Computed values

mixed-valence perovskite CsAuCl3 / revPBE+D3 / ΔHf -1.14 eV/atom